First-principles data

MgIn2SeS3 (space group P1) was studied in DFT-PBEsol, where its V/N equals 25.6 A^3/atom.
Within optB86b-vdW, CaAg3Ga (space group I4mm) (on the lattice of SrAg3Ga) is found to have a density of states N(E) averaged over approximately EF ± 0.2 eV of 0.448 states/eV per atom.
Within HSE12s, titanium niobium selenide (Ti2NbSe6) (space group R-3) is found to have a density of states N(E) averaged over approximately EF ± 0.4 eV of 0.360 states/eV per atom.
Within vdW-DF-cx, the Ba-Ca-Zn-Sn compound BaCaZnSn (space group F-43m) is found to have a V/N of 30.5 A^3/atom.
platinum arsenide (Pt2As) (space group I4/mmm) was studied in DFT-PBEsol, where its E_form equals -0.15 eV atom⁻¹.
Within DFT-r2SCAN, the Ru-Cu-Zn compound RuCuZn2 (space group P4/mmm) is found to have a V/N of 12.9 A^3/atom.
Zr3Rh2PdAl3 (space group P-62m) was studied in BLYP, where its E_form equals -0.88 eV atom⁻¹.
the Mg-Zr-Ag compound Mg4ZrAg (space group P4/mmm) was studied in MACE-MPA-0 (machine-learned potential), where its lowest ω_opt(Γ) (< 0 if imaginary) equals 64.69 cm^-1.
Cd3Be3Se4Te2 (space group P3m1) was studied in DFT-PBEsol, where its E_form equals -0.45 eV atom⁻¹.
FeB-type HfSi (space group Pnma) (+1.5% equibiaxial strain in (100)) was studied in DFT-r2SCAN, where its distance from silicon to the furthest atom in its first coordination sphere equals 2.873 Å and its relative change in the (100) interplanar spacing equals -1.154 %.
Within DFT-r2SCAN, Na2InBiIBr5 (space group P1) is found to have a V/N of 35.3 A^3/atom.
Within DFT-r2SCAN, the V-Nb-Ru compound V3NbRu2 (space group P4/mmm) is found to have a density of states N(E) averaged over approximately EF ± 0.2 eV of 1.057 states/eV per atom, an unscreened plasma energy averaged over polarisation directions of 4.172 eV, a Drude plasma frequency for light polarized in the basal plane of 4.267 eV, a Drude ħω_p (c-axis component) of 3.974 eV, a bulk resistivity × MFP, directional mean of 10.43 10⁻¹⁶ Ω m² and a bulk resistivity × MFP, basal plane of 10.32 10⁻¹⁶ Ω m².
Within vdW-DF2, CaLaGa4 (space group Imm2) is found to have a V/N of 24.8 A^3/atom.
barium iridium telluride (BaIrTe) (space group P-6m2) was studied in r²SCAN+rVV10 (remark: doubtful: it includes the strain energy of another functional's geometry), where its E_form equals -0.80 eV atom⁻¹.
Within DFT (LDA), Ta2SiC (space group R-3m) is found to have a computed band gap of 0.00 eV.
yttrium zinc germanide (YZn2Ge) (space group P4/mmm) (+0.8% equibiaxial strain in (001)) was studied in DFT-PBEsol, where its lowest ω_opt(Γ) (< 0 if imaginary) equals 63.80 cm^-1.